Computed values

rev-vdW-DF2 gives the reaction Al(N(CH3)2)* → Al* + N(CH3)2* on Al/Rh-terminated RhAl(110) precovered with 15.8 Al per nm² (1.01 nm² cell) (remark: the surface itself rearranges) a r(Al···N) of the scissile bond in the transition structure of 3.04 Å, a ν‡ (magnitude of the imaginary frequency, fixed slab) of 58 cm^-1 and a zero-point energy contribution to the forward activation barrier of -0.04 eV.
rev-vdW-DF2 gives the reaction AlH2(N(CH3)2)* → AlH2* + N(CH3)2* on Al/Cu-terminated η2-CuAl(001) (axes b < c < a) a r(Al···N) of the scissile bond in the transition structure of 3.32 Å, a ν‡ (magnitude of the imaginary frequency, fixed slab) of 20 cm^-1 and a zero-point energy contribution to the forward activation barrier of -0.06 eV.